Within Stillinger-Weber (force field), HgZnTe2 (P-4m2, No. 115) is found to have an average volume per atom of 30.9 Å^3/atom.
Within DFT-PBEsol, nickeline (NiAs) (P63/mmc) is found to have a N(E) within ~0.2 eV of E_F of 0.552 states/eV per atom, a Fermi-surface average of v_F of 5.789 10⁵ m/s, a polarization-averaged intraband plasma energy of 6.484 eV, a basal-plane Drude plasma energy ħω_p of 6.429 eV, a Drude plasma frequency for light polarized along c of 6.594 eV and a ⟨ρλ⟩ (orientational average) of 8.206 10⁻¹⁶ Ω m².
Within DFT-PBEsol, BeZnSe2 (R3m) (+0.5% biaxial strain in the (0001) plane) is found to have a bulk modulus B_0 of 69 GPa.
bcc vanadium was studied in DFT (r2SCAN), where its bulk modulus B_0 equals 194 GPa. Measurements on it find a bulk modulus of 162 GPa.